* a-SiO2 with 4.1 surface OH sites per nm², etch step (*O)2SiF2 + CF2(g) → (*O)SiF2-CF2-*O (CF2 inserting into the Si-O back bond; once the site has reacted with 1 HF), starting coordination of one Si at the site: 2 F at 1.57, 1.58 Å + 2 O at 1.59, 1.61 Å, scissile bond 1.61 Å, A_cell = 1.45 nm²: rev-vdW-DF2//r²SCAN+rVV10 (remark: r2SCAN+rVV10 missed its lab check on barriers; one patch of a glass that a learned potential made; one site of one small amorphous model; the surface is metastable, as it has a lower form) activation barrier relative to the adsorbed reactants 0.55 eV, transition-state energy relative to the separated reactants 0.22 eV, reverse barrier 1.18 eV
* α-AlF3(01-12) with one extra AlF3 formula unit, ligand transfer F* + SiBr4 → Br* + SiFBr3, which hands Br to the added Al atom (originally bonded to 5 F), simulation cell with a 1.92 nm² cross-section parallel to the surface: r²SCAN+rVV10 (remark: this method missed its lab check on barriers; a higher saddle may lie on the way; a lower path may exist; the barrier may be largely the molecule's release from another site) activation barrier relative to the adsorbed state 1.44 eV, transition-state energy relative to the separated reactants 0.72 eV, activation energy of the reverse reaction, measured from the adsorbed products 1.17 eV, maximum energy climb along the path through desorption, from any state to a later one 1.44 eV
* otherwise H-covered Si(110), reaction Al(CH3)3(g) → Al(CH3)2* + CH3* (dissociative adsorption) at two bonded surface atoms (bare Si and bare Si), 1.25 nm² cell: RPBE//r²SCAN+rVV10 (remark: r2SCAN+rVV10 missed its lab check on barriers; a barrierless path may exist; the saddle may be that of another motion) activation barrier relative to the adsorbed state 0.05 eV, transition-state energy relative to the separated reactants 0.02 eV, reverse barrier 1.64 eV
* pristine Mo(110), reaction SiMe3(NHSiMe3) → C6H18NSi2* + H* (by C-H scission; SiMe3(NHSiMe3) = hexamethyldisilazane), cell footprint 1.12 nm²: r²SCAN+rVV10 (remark: this method missed its lab check on barriers) activation energy from the adsorbed state 0.40 eV, transition-state energy relative to the separated reactants -0.69 eV
* a-WO3 surface (4.1 OH nm⁻²) representing the native oxide of tungsten, reaction hexyne → C6H9* + H* (by C-H scission; hexyne = 3-hexyne), cell footprint 1.46 nm²: HSE06-D3(BJ)//r²SCAN+rVV10 (remark: r2SCAN+rVV10 missed its lab check on barriers; a lower path may exist; a spin crossing wasn't calculated; its electronic state is in doubt; one patch of a glass that a learned potential made) activation energy from the adsorbed state 1.98 eV, transition-state energy relative to the separated reactants 1.14 eV
* otherwise H-covered Si(001)-2×1, with its top two layers of Ge, reaction Cl* + H* → HCl(g) (recombinative desorption; both atoms leave one Ge atom) with both atoms from the first of two neighbouring top atoms that aren't dimerised (GeH-Cl and GeH-H), 2.36 nm² cell: r²SCAN+rVV10 (remark: this method missed its lab check on barriers) barrier height 1.85 eV, reverse reaction barrier relative to the adsorbed product state 0.65 eV
* GaN(10-10) with NH2 on every surface Ga and H on every surface N, one per atom, reaction NH2* + H2S → SH* + NH3 (surface group's replacement), cell cross-section 0.99 nm² parallel to the surface: HSE06-D3(BJ)//r²SCAN+rVV10 (remark: not checked against measurements; a higher saddle may lie on the way; the saddle covers only a later part of the step) activation energy from the start of the reaction path 1.09 eV, transition-state energy relative to the separated reactants 0.31 eV, reverse reaction barrier relative to the adsorbed product state 1.32 eV
* a-Si3N4 surface bearing 4.3 NH2 groups and 4.3 NH groups per nm², reaction OctSH → C8H17S* + H* (by S-H scission, opening one of the surface's Si-N bonds; OctSH = 1-octanethiol), cell footprint 2.33 nm²: r²SCAN+rVV10 (remark: this method missed its lab check on barriers; its edge-sharing tetrahedra may be unusually reactive; one patch of a glass that a learned potential made; the slab has a lower form) activation energy from the adsorbed state 0.99 eV, transition-state energy relative to the separated reactants -0.05 eV
* clean (100) surface of TiN, reaction [C5H7O2]* + WF6 → F* + [C5H7O2]WF5* at a full inhibitor layer of acetylacetone (enol) (bound by Hacac → C5H7O2* + ½ H2; 3.4 per nm²), less one molecule per cell,, cell footprint 1.78 nm²: r²SCAN+rVV10 (remark: not checked against measurements; from a constrained structure, not a true saddle; its electronic state is in doubt; the adsorbed precursor is ionized, so this holds only at about one per cell) activation energy from the adsorbed state 0.43 eV
* (110) face of rutile TiO2 without adsorbates, ligand transfer O* + Hacac → O-H* + acac*, which hands acac to a top Ti atom (originally bonded to 5 O), simulation cell with a 1.15 nm² cross-section parallel to the surface: r²SCAN+rVV10 (remark: not checked against measurements; sensitive to the slab's thickness) activation barrier relative to the adsorbed state 0.38 eV, transition-state energy relative to the separated reactants -1.31 eV, reverse barrier 0.96 eV, overall activation energy, taken as the largest climb from any state to a later one 0.38 eV
* fluorinated (110) surface of rutile SnO2 bearing 9.3 F atoms per nm², ligand transfer F* + AlCl(CH3)2 → CH3* + AlFCl(CH3), which hands CH3 to a top Sn atom (originally bonded to 5 O and 1 F), simulation cell with a 1.29 nm² cross-section parallel to the surface: RPBE//r²SCAN+rVV10 (remark: r2SCAN+rVV10 missed its lab check on barriers; a barrierless path may exist; a higher saddle may lie on the way; a lower path may exist; its electronic state is in doubt; much of the barrier may be the way back from a partly reacted state; other bonds change too; sensitive to the slab's thickness; the path was followed in a higher electronic state) activation energy from the initial state 2.39 eV
* GaAs(100)-(2×2), ending in As dimers with one H each, etch step *AsH + HBr(g) → Br (on 2 Ga) + *AsH-H (HBr splitting its H-Br bond), simulation cell with a 1.28 nm² cross-section parallel to the surface: HSE06-D3(BJ)//r²SCAN+rVV10 (remark: not checked against measurements) activation barrier relative to the adsorbed state 0.83 eV, transition-state energy relative to the separated reactants 0.37 eV, reverse barrier 1.21 eV, overall activation energy, taken as the largest climb from any state to a later one 0.83 eV
* amorphous SiOCN with 11% H (modelled as Si40O40N18C10H14), reaction Si-C + HF → Si-F + H-C of one molecule with one Si-C bond, at the bond with the lowest transition state found: rev-vdW-DF2 on r²SCAN+rVV10 geometries (remark: barely checked against measurements; the glass is a bond-switching model; probably about 0.2 eV too low, to judge by coupled cluster on molecules) E_act with respect to the molecule's most favorable state next to the bond 1.26 eV
* bare Ru(0001), reaction CoCp2 → Co(C5H5)* + C5H5* (CoCp2 = bis(cyclopentadienyl)cobalt), 1.01 nm² cell: RPBE//r²SCAN+rVV10 (remark: r2SCAN+rVV10 missed its lab check on barriers; a higher saddle may lie on the way; an unconfirmed saddle) activation energy from the adsorbed state 0.40 eV, transition-state energy relative to the separated reactants 0.43 eV
* otherwise H-covered Ge(001)-2×1, reaction Ge2H6(g) → Ge2H5* + H* (dissociative adsorption) at the two atoms of one dimer (bare Ge and bare Ge), 2.56 nm² cell: RPBE//r²SCAN+rVV10 (remark: r2SCAN+rVV10 missed its lab check on barriers) activation barrier relative to the adsorbed state 0.39 eV, transition-state energy relative to the separated reactants 0.64 eV, reverse barrier 1.61 eV, overall reaction barrier, maximum energy rise from any state to a subsequent state 0.64 eV
* pristine Pt(111) surface, etch step HBr(g) → Br (on 3 Pt) + H (on 1 Pt) (HBr breaking its H-Br bond), simulation cell with a 1.07 nm² cross-section parallel to the surface: r²SCAN+rVV10 (remark: not checked against measurements; no saddle was found) activation energy from the initial state 0.00 eV